DFT results

a free-standing (-111) film of 6 cation layers cut from monoclinic (P21/c) ZrO2, bare, doped with 2 In for Zr and 1 O vacancy per 44 Å² cell, dopants in the outermost cation layer | one-shot HSE06 on r2SCAN+rVV10 orbitals and geometries (remark: not checked against measurements) | solution energy (taking up bixbyite In2O3 and giving off monoclinic ZrO2) 0.183 eV per In